compound	symmetry	case	method	average electron effective mass [m0]
ZnK2S2O6	R-3m, #166	-	DFT (PBEsol)	0.53
2H-WSSe	-	free-standing 2D crystal, number of layers: 2	DFT-LDA	0.58
ZnGeHfSnO6	R3	-	DFT (PBEsol)	0.60
MgCd2Cl6	P-31m	sheet, 2 layers	revPBE+D3(BJ)	0.57